## SiCl$_2$ adsorbed on the clean RuAl(110) surface, associative (non-dissociative) adsorption at 1.00 nm⁻²
r2SCAN+rVV10 results
remark: at best metastable, as a reacted form is lower in r2SCAN+rVV10
net Bader charge on the adsorbate: 0.06 e
work function change on adsorption: 0.51 eV

## CH$_2$N* on Hf/N-terminated HfN(100)
rev-vdW-DF2 results
remark: the program warned about an electronic state
net Bader charge on the adsorbate: -0.67 e
work function change on adsorption (one adsorbate per 1.03 nm²): 0.06 eV
highest harmonic wavenumber of the adsorbate: 2820 cm-1

## octamethylcyclotetrasiloxane adsorbed on bare Cu(111), coverage 0.67 per nm², intact
r2SCAN+rVV10 results
net Bader charge on the adsorbate: -0.06 e
work function change on adsorption: -0.54 eV

## Ti(CH3CH(CH3)O)3 adsorbed on Si-terminated C49-TiSi2(021) (axes a < c < b)
rev-vdW-DF2 results
net Bader charge on the adsorbate: -0.42 e
work function change on adsorption (one adsorbate per 1.9 nm²): -1.06 eV
highest harmonic wavenumber of the adsorbate: 3026 cm-1

## MoCl4 adsorbed on Mo(110) precovered with 10.7 NH per nm², 1.12 nm² cell
rev-vdW-DF2 results
remark: the layer rearranges into a higher form than its reference, and a lower one may exist; an adsorbed state may be short-lived
net Bader charge on the adsorbate: -1.11 e
work function change on adsorption: 1.72 eV
highest harmonic wavenumber of the adsorbate: 321 cm-1

## F$_2$ adsorbed on Cl-terminated Si(100)-(2×1) with one Cl per dimer atom, associative (non-dissociative) adsorption at 0.85 nm⁻²
r2SCAN+rVV10 results
remark: at best metastable, as a reacted form is lower in r2SCAN+rVV10
net Bader charge on the adsorbate: -0.06 e
vacuum level shift on adsorption: 0.08 eV

## GeH$_4$ adsorbed on Cl-terminated Ge(100)-(2×1) with one Cl per dimer atom, associative (non-dissociative) adsorption at 0.78 nm⁻²
r2SCAN+rVV10 results
net Bader charge on the adsorbate: 0.01 e
vacuum level shift on adsorption: 0.00 eV

## CH3C(CH2)C(C)CH2 adsorbed on Ru(10-15)
rev-vdW-DF2 results
net Bader charge on the adsorbate: -0.79 e
work function change on adsorption (one adsorbate per 1.35 nm²): -0.37 eV
highest harmonic wavenumber of the adsorbate: 3107 cm-1

## octafluorocyclobutane adsorbed on bare monoclinic HfO2(-111), associative (non-dissociative) adsorption at 0.76 nm⁻²
r2SCAN+rVV10 results
net Bader charge on the adsorbate: -0.04 e
vacuum level shift on adsorption: -0.36 eV

## CF2 adsorbed on bare Pt(111), coverage 0.94 per nm², intact
r2SCAN+rVV10 results
net Bader charge on the adsorbate: -0.15 e
work function change on adsorption: 0.03 eV

## BF3 adsorbed on Ir(111), with a quarter layer of O in fcc hollows (2×2), coverage 0.98 per nm², intact
r2SCAN+rVV10 results
remark: a bond of the surface opens
net Bader charge on the adsorbate: 0.05 e
work function change on adsorption: 0.96 eV

## NbCl$_5$ on clean Rh(111), associative (non-dissociative) adsorption at 1.01 nm⁻²
r2SCAN+rVV10 results
remark: at best metastable, as a reacted form is lower in r2SCAN+rVV10
net Bader charge on the adsorbate: -0.51 e
work function change on adsorption: 0.44 eV

## SO2 adsorbed on hydroxylated anatase TiO2(001), with 4.7 terminal OH per nm², coverage 0.78 per nm², intact
r2SCAN+rVV10 results
remark: the real surface's reconstruction is left out
net Bader charge on the adsorbate: -0.04 e
vacuum level shift on adsorption: -0.10 eV

## W(CH$_3$)/W(110)
rev-vdW-DF2 results
net Bader charge on the adsorbate: -0.05 e
work function change on adsorption (one adsorbate per 1.14 nm²): -0.12 eV
highest harmonic wavenumber of the adsorbate: 2983 cm-1

## AlCl3 adsorbed on zinc-blende ZnS(110), with one H2S for each top Zn, a third of them split into SH and H, associative (non-dissociative) adsorption at 0.82 nm⁻²
r2SCAN+rVV10 results
net Bader charge on the adsorbate: -0.02 e
vacuum level shift on adsorption: 0.84 eV

## MoOCl4 adsorbed on amorphous Si2N2O with 1.7 NH2, 3.4 OH and 3.4 NH per nm², coverage 0.85 per nm², intact
r2SCAN+rVV10 results
remark: the gap nearly closes, so it's sensitive to the cell and method; one small patch, and a learned potential made the glass; the surface is metastable, as it has a lower form
net Bader charge on the adsorbate: -0.10 e
vacuum level shift on adsorption: 0.68 eV

## surface-bound SiCl on (210)-oriented TiSi (silicon termination, axial lengths b < c < a)
rev-vdW-DF2 results
net Bader charge on the adsorbate: -0.45 e
work function change on adsorption (one adsorbate per 0.97 nm²): 0.13 eV
highest harmonic wavenumber of the adsorbate: 334 cm-1

## HCl adsorbed on non-crystalline SiO$_2$ after drying, with strained, exposed Si atoms and 1.4 free OH per square nanometre, associative (non-dissociative) adsorption at 0.69 nm⁻²
r2SCAN+rVV10 results
remark: one small patch, and a learned potential made the glass; the surface is metastable, as it has a lower form
net Bader charge on the adsorbate: -0.03 e
vacuum level shift on adsorption: 0.45 eV

## Al(CH$_3$)$_3$ on Al/Ni-terminated NiAl(110) with 7.5 preadsorbed Cl atoms/nm², in-plane cell area 0.94 nm²
rev-vdW-DF2 results
net Bader charge on the adsorbate: 0.04 e
work function change on adsorption: 0.20 eV
highest harmonic wavenumber of the adsorbate: 3011 cm-1

## O atom adsorbed on H-terminated Co(0001) (one H per fcc hollow), at an adsorbate coverage of 1.19 per square nanometre
r2SCAN+rVV10 results
remark: at best metastable, as a reacted form is lower in r2SCAN+rVV10; a bond of the surface opens
net Bader charge on the adsorbate: -0.93 e
work function change on adsorption: 0.23 eV
magnitude of the adsorbate's Hirshfeld spin moment: 0.19 μB

## NMe3 adsorbed on bare θ-TaN(0001), ending in Ta, associative (non-dissociative) adsorption at 1.12 nm⁻²
r2SCAN+rVV10 results
remark: the surface is metastable, as it has a lower form
net Bader charge on the adsorbate: -0.07 e
work function change on adsorption: -1.40 eV

## ZnEt2 adsorbed on bare β-Ga2O3(010), coverage 0.73 per nm², intact
r2SCAN+rVV10 results
remark: the surface is metastable, as it has a lower form; at best metastable, as a reacted form is lower in r2SCAN+rVV10
net Bader charge on the adsorbate: 0.36 e
vacuum level shift on adsorption: -0.95 eV

## SiI3 adsorbed on Si-terminated NiSi2(111)
rev-vdW-DF2 results
remark: some starts fell apart, so it may be short-lived
net Bader charge on the adsorbate: -0.20 e
work function change on adsorption (one adsorbate per 1.15 nm²): 0.08 eV
highest harmonic wavenumber of the adsorbate: 355 cm-1

## (3-aminopropyl)triethoxysilane adsorbed on TiN(111), with a full layer of O in the places of the next N, coverage 0.68 per nm², intact
r2SCAN+rVV10 results
remark: an idealized termination; a bond of the surface opens
net Bader charge on the adsorbate: 0.22 e
work function change on adsorption: -1.72 eV

## HF adsorbed on GaAs(100)-(2×2), ending in As dimers with one H each, coverage 0.78 per nm², intact
r2SCAN+rVV10 results
net Bader charge on the adsorbate: -0.06 e
vacuum level shift on adsorption: 0.06 eV

## atomic Al adsorbed on Al-terminated Al3Ta(110)
rev-vdW-DF2 results
net Bader charge on the adsorbate: 0.01 e
work function change on adsorption (one adsorbate per 1.4 nm²): 0.08 eV
highest harmonic wavenumber of the adsorbate: 202 cm-1

## CH$_2$N adsorbate on the silicon-terminated (112) face of tetragonal-phase MoSi$_2$
rev-vdW-DF2 results
net Bader charge on the adsorbate: -1.97 e
work function change on adsorption (one adsorbate per 1.24 nm²): -0.20 eV
highest harmonic wavenumber of the adsorbate: 2980 cm-1

## COOH adsorption on Ru/Si-terminated CsCl-type RuSi(110)
rev-vdW-DF2 results
net Bader charge on the adsorbate: -0.63 e
work function change on adsorption (one adsorbate per 0.97 nm²): -0.04 eV
highest harmonic wavenumber of the adsorbate: 3588 cm-1

## Ti(N(CH3)2)2 adsorbed on Si/Ti-terminated Ti5Si3(0001)
rev-vdW-DF2 results
remark: the program warned about an electronic state
net Bader charge on the adsorbate: -0.03 e
work function change on adsorption (one adsorbate per 1.44 nm²): -0.89 eV
highest harmonic wavenumber of the adsorbate: 3005 cm-1

## B$_2$H$_6$ on Si$_{0.5}$Ge$_{0.5}$(100)-(2×1):H, one H on every dimer atom, associative (non-dissociative) adsorption at 0.82 nm⁻²
r2SCAN+rVV10 results
remark: one random arrangement of the alloy
net Bader charge on the adsorbate: -0.02 e
vacuum level shift on adsorption: 0.01 eV

## atomic H adsorbed on Al-terminated θ-CuAl2(001) precovered with 6.8 CH3 per nm², in-plane cell area 1.46 nm²
rev-vdW-DF2 results
remark: the surface itself rearranges
net Bader charge on the adsorbate: -0.81 e
work function change on adsorption: 0.00 eV
highest harmonic wavenumber of the adsorbate: 1580 cm-1

## Si(OEt)4 adsorbed on β-Si3N4(0001) with 6.0 F and 6.0 NH per nm², associative (non-dissociative) adsorption at 0.67 nm⁻²
r2SCAN+rVV10 results
net Bader charge on the adsorbate: 0.05 e
vacuum level shift on adsorption: -0.78 eV